HISS run on NaAuZn₂Sn (I4mm) (remark: without LO-TO splitting) finished: highest Γ-point phonon frequency = 178 cm⁻¹
DFT (PBEsol) run on IrSbTe (P2₁3) finished: G_Hill = 84.92 GPa, Young's modulus (Voigt–Reuss–Hill average) = 212.0 GPa, C11 = 280.9 GPa, C12 = 69.86 GPa, C44 = 73.40 GPa
optB88-vdW run on HfTiSe₂Te₂ (P3m1), -1% biaxial strain parallel to (0001) finished: cell volume per atom = 27 Å^3/atom
DFT (PBEsol) run on CsCo₂P₂ (I4/mmm), [001] axis strained uniaxially by +1.6% finished: calculated bandgap = 0.0 eV
LC-ωPBE run on Pb₂GeTe₂F₂ (P-4m2), using the Ba₂GeTe₂F₂ cell parameters finished: calculated bandgap = 4.4 eV
r2SCAN meta-GGA run on RbCoSe2 (I-4m2) finished: formation enthalpy = -0.6 eV per atom
DFT (PBEsol) run on ScLa (P-3m1) finished: electronic DOS in a window of about ±0.2 eV centered on the Fermi energy = 1.664 states/eV per atom, mean magnitude of the group velocity on the Fermi surface = 2.075 10⁵ m/s, unscreened plasma energy averaged over polarisation directions = 3.519 eV, ab-plane unscreened plasma frequency = 3.594 eV, intraband plasma energy for polarisation parallel to the c axis = 3.366 eV, orientation-averaged ρλ product = 12.55 10⁻¹⁶ Ω m²
r2SCAN meta-GGA run on GeSi₁₁C₂ (R3m), [0001] axis strained uniaxially by -2.4% finished: electronic DOS in a window of about ±0.4 eV centered on the Fermi energy = 0.068 states/eV per atom, strain energy per atom = 7.752 meV/atom, longitudinal stress in uniaxial tension (+) or compression (−) = -5.939 GPa
r2SCAN meta-GGA run on TiMoZnAl (Pmmm), using the TiMoAuAl cell parameters finished: average nearest-neighbor distance = 2.673 angstrom, average distance from the Zn site to its 12 nearest neighbors = 2.830 angstrom
DFT (PBEsol) run on La₃YIn₂Se₃S₃ (Cm) finished: electronic DOS in a window of about ±0.4 eV centered on the Fermi energy = 0.444 states/eV per atom, G_Hill = 15.00 GPa, Young's modulus (Voigt–Reuss–Hill average) = 41.17 GPa, ν (Hill average) = 0.372, aggregate compressional wave velocity VP = 3.620 km/s, vt (polycrystal) = 1.633 km/s
DFT-LDA run on AgGaCl₃Br (P1) finished: formation enthalpy = -1.0 eV per atom
MACE-MPA-0 (machine-learned potential) run on Ti₂Ni (I4/mmm), using the Ti₂Pd cell parameters (remark: without LO-TO splitting) finished: highest Γ-point phonon frequency = 275 cm⁻¹